Computed values

Ce4Pd8CuPtGa6 in I-42m by MS0 (remark: doubtful: it includes the strain energy of another functional's geometry) => excess enthalpy over a mechanical mixture of P-4m2 Ce2Pd4CuGa3 and P-4m2 Ce2Pd4PtGa3 -13.39 meV/atom